Calculated properties

formula & space group & theory & remark & electronic thermal conductivity by Wiedemann Franz at 300 K [W/(m K)] & bulk over shear modulus & longitudinal sound speed [km/s] & transverse sound speed [km/s] & mean sound speed [km/s] & Debye temperature [K] & minimum lattice thermal conductivity [W/(m K)] \\
\hline
Al$_4$Zn$_7$Ag & P$\bar{3}$m1 & r2SCAN & metallic, and in good metals electrons carry most of the heat & 92 & 2.50 & 4.76 & 2.43 & 2.72 & 327 & 0.87 \\